r2SCAN predicts that YTb2N (P-3m1) (remark: 4f moments left out) has a largest atomic magnetic moment of 0.22 μB, a J_s of 0.00 T, a magnitude of the spin polarization at the Fermi level of 0.00 % and a min(E_non-FM) − E_FM of -21 meV per magnetic atom. r2SCAN predicts that NiCrSb2 (P-3m1) has a largest atomic magnetic moment of 3.46 μB, a J_s of 0.00 T, a magnitude of the spin polarization at the Fermi level of 0.00 % and a min(E_non-FM) − E_FM of -22 meV per magnetic atom. r2SCAN gives Au4Ag4V (I4/mmm) a largest atomic magnetic moment of 2.57 μB, a J_s of 0.00 T, a magnitude of the spin polarization at the Fermi level of 0.00 % and a min(E_non-FM) − E_FM of -38 meV per magnetic atom. r2SCAN+rVV10 gives Al2VSe2S2 (P-3m1) a largest atomic magnetic moment of 2.34 μB, a J_s of 0.00 T and a min(E_non-FM) − E_FM of -107 meV per magnetic atom. r2SCAN predicts that ZnNi6Fe (Fm-3m) has a largest atomic magnetic moment of 3.16 μB, a J_s of 0.89 T, a magnitude of the spin polarization at the Fermi level of 35 % and a min(E_non-FM) − E_FM of 69 meV per magnetic atom. r2SCAN predicts that gadolinium oxytelluride (Gd2O2Te) (I4/mmm) has a largest atomic magnetic moment of 6.85 μB, a J_s of 0.00 T and a min(E_non-FM) − E_FM of -6 meV per magnetic atom. r2SCAN gives manganese tetraboride (MnB4) (Pnnm) a largest atomic magnetic moment of 0.74 μB, a J_s of 0.00 T, a magnitude of the spin polarization at the Fermi level of 0.00 % and a min(E_non-FM) − E_FM of -15 meV per magnetic atom. r2SCAN predicts that FeMn5As4 (I222) has a largest atomic magnetic moment of 3.98 μB, a J_s of 0.00 T and a min(E_non-FM) − E_FM of -335 meV per magnetic atom. r2SCAN+U predicts that Mn2Ge3O8 (C2/m) has a largest atomic magnetic moment of 4.19 μB, a J_s of 0.00 T and a min(E_non-FM) − E_FM of -3 meV per magnetic atom. r2SCAN+U predicts that FeTlF4 (P2_1/m) has a largest atomic magnetic moment of 4.04 μB, a J_s of 0.00 T and a min(E_non-FM) − E_FM of -97 meV per magnetic atom. r2SCAN+rVV10 predicts that VMg3S4 (P6_3/mmc) has a largest atomic magnetic moment of 2.30 μB, a J_s of 0.00 T and a min(E_non-FM) − E_FM of -223 meV per magnetic atom. r2SCAN gives Sc6SbO12 (R-3) (remark: the magnetic order is undecided) a largest atomic magnetic moment of 0.11 μB, a J_s of 0.05 T, a magnitude of the spin polarization at the Fermi level of 93 % and a min(E_non-FM) − E_FM of 3 meV per magnetic atom.